Simulation summary

At the ωB97M-V//r2SCAN+rVV10 level, the reaction O-H* + Mo(NtBu)2(NMe2)2 → O-Mo(NtBu)2(NMe2)* + HNMe2 (Mo(NtBu)2(NMe2)2 = bis(tert-butylimido)bis(dimethylamido)molybdenum) at a full inhibitor layer of bis(dimethylamino)dimethylsilane (bound by SiMe2(NMe2)2 + H* → SiC4H12N* + C2H7N; 1.8 per nm²) on amorphous Al₂O₃ film surface with an areal OH density of 7.2/nm² (1.11 nm² of surface per supercell) (remark: not checked against measurements; one patch of a glass that a learned potential made; the separated products may be too high; the slab has a lower form) shows a reaction energy (from the separated reactants to the separated products) of 0.06 eV.
According to optB88-vdW//rev-vdW-DF2, the reaction Ta(NH2)(Cp)* → Ta(Cp)* + NH2* on N-terminated ε-TaN(10-11) (remark: this method puts whole depositions too far uphill) has a reaction energy (each species adsorbed separately) of -0.44 eV.
At the rev-vdW-DF2 level, cyclo[C(CHC)CCCHCH]* → CCHCHC(C)CHC* on Ir(111) (remark: not checked against measurements) shows a reaction energy (each species adsorbed separately) of -0.96 eV.
At the RPBE//rev-vdW-DF2 level, the reaction CHCHCCH* + O* → CHCHCC* + OH* on the Ru(101̄5) surface (remark: not checked against measurements) shows a reaction energy (each species adsorbed separately) of -0.02 eV.
At the r2SCAN+rVV10 level, the reaction Si-O + H2 → Si-H + H-O of one molecule with one Si-O bond in fluorosilicate glass (SiOF) with 7% F (modelled as Si36F8O68) (at one 1.62 Å bond picked for a low transition state, with the attacked Si bonded to 1 F and 3 O, and the leaving O to 2 Si at an angle of 135° to the bond) (remark: this method missed its lab check on reaction energies; the glass is a bond-switching model) shows a reaction energy (from the free gas and the empty glass, negative if favourable) of 0.78 eV.
At the r2SCAN+rVV10 level, the reaction Si-O + HBr → Si-Br + H-O of one molecule with one Si-O bond in Si₂N₂O glass (scission of a representative 1.63 Å bond, with 2 O and 2 N around the attacked silicon and 2 Si subtending 135° at the leaving oxygen) (remark: this method missed its lab check on reaction energies; a learned potential made the glass) shows a reaction energy (from the free gas and the empty glass, negative if favourable) of 2.11 eV.
According to r2SCAN+rVV10//rev-vdW-DF2, *SiH₂I₂ → *SiHI₂ + *H over Mo(111) (remark: not checked against measurements) has a reaction energy (each species adsorbed separately) of -2.56 eV.
At the r2SCAN+rVV10//rev-vdW-DF2 level, RhCl(PF₃)* dissociation into RhCl* and PF₃* on Rh(111) with 4.0 preadsorbed CO per nm² (slab area 1.01 × 10⁻¹⁴ cm² per cell) (remark: this method puts whole depositions too far uphill; the slab's lower magnetic state isn't used) shows a reaction energy (each species adsorbed separately) of -0.07 eV.
According to r2SCAN+rVV10, the reaction Si(nBu)(OH)3 → Si(nBu)(OH)2* + OH* (Si(nBu)(OH)3 = butyltrihydroxysilane) on bare TiN(100) surface (1.16 nm² of surface per supercell) (remark: not checked against measurements) has a reaction energy (from the separated reactants to the adsorbed products) of -1.64 eV.
According to RPBE//rev-vdW-DF2, the reaction SiH2* → SiH* + H* on Si-terminated tetragonal MoSi2(112) (remark: not checked against measurements; the surface itself rearranges) has a reaction energy (each species adsorbed separately) of -0.25 eV.
According to RPBE//rev-vdW-DF2, splitting of chemisorbed Al(CH₃)₃F into adsorbed Al(CH₃)₃ and a fluorine adatom on Al-terminated Al₃Ta(110) (remark: this method puts whole depositions too far uphill) has a reaction energy (each species adsorbed separately) of 0.19 eV.
At the RPBE//r2SCAN+rVV10 level, the reaction H* + H* → H2(g) (recombinative desorption) at two neighbouring rebonded atoms at a step's foot (Si-H and Si-H) on otherwise bare Si(001)-2×1 surface with rebonded SB-type steps (slab model with a 4.73 nm² lateral cell) (remark: not checked against measurements; a structure isn't fully relaxed; its electronic state is in doubt; other bonds change too; the steps were kept buckled, though a level form with spins is lower in some methods) shows a reaction energy (to the separated products) of 1.86 eV.
At the optB88-vdW//r2SCAN+rVV10 level, the reaction [C2H3O2]* + CoCp2 → C5H5* + [C2H3O2]Co(C5H5) (CoCp2 = bis(cyclopentadienyl)cobalt) at a full inhibitor layer of acetic acid (bound by AcOH + OH* → C2H3O2* + H2O; 0.7 per nm²) on methyl-functionalized amorphous SiO₂ (model of SiOCH) with 2.8 Si-CH₃/nm² and 1.4 OH/nm² (1.45 nm² of surface per supercell) (remark: not checked against measurements; one patch of a glass that a learned potential made; the by-product is still bonded; the slab may have a lower form) shows a reaction energy (from the separated reactants to an intermediate that still holds the by-product) of 0.88 eV.
According to r2SCAN+rVV10//rev-vdW-DF2, the surface reaction PH₃* → PH₂* + H* on the Si-terminated MnP-type RhSi(011) surface (axes b < a < c) (remark: not checked against measurements) has a reaction energy (each species adsorbed separately) of -0.36 eV.
At the optB88-vdW//rev-vdW-DF2 level, the decomposition AlCl₃* → AlCl₂* + Cl* over Al-terminated γ-TiAl(110) (remark: this method puts whole depositions too far uphill) shows a reaction energy (each species adsorbed separately) of 0.18 eV.
At the rev-vdW-DF2 level, the transfer of one fluorine atom from adsorbed Mo(NH₃)F₂ to the Mo/N-terminated β-Mo₂N(001) surface to leave adsorbed Mo(NH₃)F (remark: this method puts whole depositions too far uphill) shows a reaction energy (each species adsorbed separately) of 0.62 eV.
According to optB88-vdW//r2SCAN+rVV10, the reaction Ru(dmbd)(CO)3 → Ru(dmbd)(CO)2* + CO (Ru(dmbd)(CO)3 = tricarbonyl(2,3-dimethylbutadiene)ruthenium) on amorphous Si3N4 with 4.3 NH2 and 4.3 NH per nm² (1.16 nm² cell) (remark: not checked against measurements; its edge-sharing tetrahedra may be unusually reactive; one patch of a glass that a learned potential made; the slab has a lower form) has a reaction energy (from the separated reactants to the adsorbed products) of -0.19 eV, a reaction energy (from the separated reactants to the separated products) of 0.02 eV and a desorption energy of the gaseous product of 0.21 eV.
At the r2SCAN+rVV10//rev-vdW-DF2 level, the decomposition of CH₃NCH₂* into CH₃NCH* and H* over Ni/Si-terminated NiSi(010) (lattice constants ordered b < a < c) (remark: not checked against measurements) shows a reaction energy (each species adsorbed separately) of 0.21 eV.
According to optB88-vdW//r2SCAN+rVV10, the reaction HfCp2Me2 → Hf(C5H5)2Me* + Me* (HfCp2Me2 = bis(cyclopentadienyl)dimethylhafnium) at a full inhibitor layer of trimethoxy(propyl)silane (bound by Si(nPr)(OMe)3 → SiC5H13O2* + CH2O* + ½ H2; 2.0 per nm²) on bare W(110) surface (1.48 nm² of surface per supercell) (remark: not checked against measurements; a product has no bond to the surface, and might desorb; the inhibitors move aside, over an unknown barrier) has a reaction energy (from the separated reactants to the adsorbed products) of -0.12 eV.
At the HSE06-D3(BJ)//r2SCAN+rVV10 level, the reaction Si-H* + SiMe3(NMe2) → Si-SiMe3* + HNMe2 (SiMe3(NMe2) = (dimethylamino)trimethylsilane) on 4H-SiC(0001), with one H on each top Si atom (0.98 nm² cell) (remark: not checked against measurements; on the hexagonally stacked one of this polytype's two terraces) shows a reaction energy (from the separated reactants to the adsorbed products) of 0.17 eV, a reaction energy (from the separated reactants to the separated products) of 0.52 eV and a desorption energy of the gaseous product of 0.35 eV.
According to rev-vdW-DF2//r2SCAN+rVV10, the reaction [C6H5N]H* + Ru(EtCp)2 → [C6H5N]Ru(EtCp)* + EtCpH (Ru(EtCp)2 = bis(ethylcyclopentadienyl)ruthenium) at a full inhibitor layer of aniline (bound by aniline + OH* → C6H6N* + H2O; 2.7 per nm²), less one molecule per cell, on amorphous TiO₂ film surface with an areal OH density of 4.1/nm² (1.46 nm² of surface per supercell) (remark: not checked against measurements; one patch of a glass that a learned potential made) has a reaction energy (from the separated reactants to the adsorbed products) of 0.42 eV.
According to r2SCAN+rVV10//rev-vdW-DF2, splitting of chemisorbed Al(C₂H₅)Cl₂ into adsorbed Al(C₂H₅)Cl and a chlorine adatom on Al-terminated RuAl(100) (remark: this method puts whole depositions too far uphill) has a reaction energy (each species adsorbed separately) of 0.63 eV.
According to HSE06-D3(BJ)//r2SCAN+rVV10, the reaction SiH2Cl* → SiH2* + Cl* (decomposition of an adsorbed fragment; the group's Cl moves to a surface Si atom that is three or more bonds from its site, and its Si atom bonds to a surface Si atom that is two bonds from its site) at the two atoms of one dimer (Ge-SiH2Cl and Ge-Cl) on otherwise adsorbate-free Si(001)-(2×1) (slab model with a 2.36 nm² lateral cell) (remark: not checked against measurements; a state with two lone dangling bonds may have a lower, spin-polarized form) has a reaction energy of -0.59 eV.